* the second intermediate in the aqueous cleavage of the Ga-Sb bond of GaCl2(H2O)-SbH2 (a cluster model of GaSb) by HF, 3 further explicit waters, etchant at 1 mol/L, a path on which the metal first binds the new group; at this point: with the bond whole and a new group other than water on the metal: ωB97M-V/SMD//B3LYP-D4 Ga-Sb Wiberg bond order (bond to the leaving group) 0.28, IAO charge on the central Ga atom 0.99 e, IAO charge on the leaving Sb 0.46 e, Wiberg bond order of the new Ga–F bond 0.47
* near-interface N_O plus H in an a-Al₂O₃/a-In₃GaZn₂O₈ stack, z = 6.9 Å into amorphous In₃GaZn₂O₈, with z = 0 at interface 1: HISS (remark: one site in one model; includes a wider rearrangement of the stack; an unsure charge correction; its depth differs with its charge; not checked against measurements) energy change on passivation, atoms exchanged with H₂ molecules, Fermi level at midgap of amorphous In₃GaZn₂O₈ (negative if exothermic) -2.31 eV